Calculated properties

TiN in Fm$\bar{3}$m, cubic, type-B close-packed step edge with a triangular microfacet on the N-terminated (111) face, no reconstruction, monolayer-high by LDA on rescaled PBEsol geometries (remark: the same calculation in r2SCAN+rVV10 missed its lab check; may include a rearrangement that the flat terrace's cell can't make; the unreconstructed terrace may be unstable against steps) → E$_{step}$ per unit length (extrapolated to L → ∞ from terrace widths L = 6.0–13.8 Å) -276.7 meV/Å
Ga$_2$O$_3$ in the amorphous phase, Ga atom (bonded to 4 O at 1.83 to 1.92 Å), quenched, defect-free, sample ID 7 by HSE06 on r²SCAN geometries (remark: such values missed their lab check; a learned potential made the glass) → ⁷¹Ga NMR quadrupolar coupling parameter C_Q 28.5 MHz
elementary step MoCl$_5$* → MoCl$_4$* + Cl* on the Si termination of Mo$_3$Si(110) at 17.7 nm⁻² Mo precoverage, supercell area of 1.35 nm² by harmonic transition-state theory on optB88-vdW//rev-vdW-DF2 (remark: the same calculation in rev-vdW-DF2 missed its lab check on clean surfaces' barriers; an adsorbed state may be short-lived; it may split as it lands; may be too fast, as any rise to the separated fragments isn't counted; a reactant or product has no intact minimum; further bonds break past the saddle) → log10(k$_1$/s⁻¹), forward step, T = 200 °C 12.2, log10(k$_1$/s⁻¹), forward step, T = 300 °C 12.3, log10(k$_1$/s⁻¹), forward step, T = 400 °C 12.4
excess Ti atom in non-crystalline W$_{50}$Si$_{20}$N$_{30}$, largest-void insertion with ionic relaxation, mean of the per-site values by RPBE on r²SCAN geometries (remark: not checked against measurements; a learned potential made the glass; the glass settled further at some sites) → insertion energy relative to bulk Ti -1.16 eV
GaAs, tin–arsenic complex (Sn$_{\mathrm{Ga}}$–As$_{\mathrm{Ga}}$), charge 0, spin 1/2, about Cs symmetry, nucleus: As with 2 Ga at 2.45 Å and 1 Sn at 2.57 Å, 3.24 Å from the atom with the most spin by r²SCAN on HSE06 geometries → quadrupole coupling constant e²qQ/h of ⁷⁵As 93.2 MHz, spin density integrated over the atom's Voronoi cell 0.025 electrons
β-phase Si$_3$N$_4$ (0001) surface functionalized with OH at 6.0 groups/nm² and NH at 6.0 groups/nm², etch step (*N)2(*NH)Si(OH) + HF(g) + NH3(g) → (*N)2(*NH)SiF + H2O(g) + NH3(g) (HF replacing OH, with NH3 as the proton's relay), cell area 1.50 nm² by rev-vdW-DF2//r²SCAN+rVV10 (remark: not checked against measurements; the surface is metastable, as it has a lower form) → ΔE$_{rxn}$ with reactants and products at infinite separation -0.28 eV, energy change on forming the adsorbed products from the separated reactants -1.34 eV, energy cost of releasing both volatile products from the surface into the gas phase 1.06 eV
Ge–O bond cleavage in Ge(OH)-OGeOH (a cluster model of GeO) by HF$_2$⁻ in aqueous solution, 3 additional explicit water molecules, 1 M etchant, associative mechanism by ωB97M-V/C-PCM//B3LYP-D4 (remark: this method missed its lab check) → free energy of activation ΔG$_{act}$ (25 °C, max. rise from reactants or any prior minimum, even off-path) 60.2 kJ/mol, log10 of the per-bond transition state theory rate in s⁻¹ at 25 °C in 1 M etchant 2.2
a-InGaZnO (In:Ga:Zn = 2:1:1), Zn atom (bonded to 4 O at 1.90 to 2.07 Å), quenched, defect-free, sample ID 8 by HSE06 on r²SCAN geometries (remark: such values missed their lab check; a learned potential made the glass) → zinc-67 quadrupolar coupling C_Q 21.1 MHz
amorphous oxide of Ga and Zn in the atomic ratio 5:1, Ga atom (bonded to 5 O; 3.87 Å from the defect) at an O vacancy (charge +2; the missing O was bonded to 3 Ga and 1 Zn; nearest metals Zn at 2.3 Å, Ga at 2.4 Å, Ga at 2.5 Å, Ga at 2.6 Å and Ga at 3.2 Å) by LAK on r²SCAN geometries (remark: such values missed their lab check; a learned potential made the glass; includes a lasting rearrangement of the glass) → ⁷¹Ga NMR quadrupolar coupling parameter C_Q -27.7 MHz
Au/1T-PtS$_2$ monolayer (single adatom) by rev-vdW-DF2 (remark: the same calculation in r2SCAN+rVV10 missed its lab check on barriers) → hopping diffusion barrier E$_{hop}$ along the lowest-barrier direction 0.177 eV
the aqueous oxidation of the Si-H bond of SiH3-H by peracetic acid with HF, 3 further explicit waters, etchant at 1 mol/L, its parts already together, one-step oxidation by LC-ωPBE-D3(BJ)/SMD//B3LYP-D4 (remark: this method missed its lab check) → maximum Gibbs energy rise from the reactants or any minimum to a later transition state at 25 °C 154.0 kJ/mol, log10 of the per-bond transition state theory rate in s⁻¹ at 25 °C with 1 M preformed etchant complex -14.2
gaseous Mn(O2CH)2, name: bis(formato)manganese by CCSD(T)//ωB97X-D3(BJ) (remark: not checked against measurements) → adiabatic ionisation energy 8.95 eV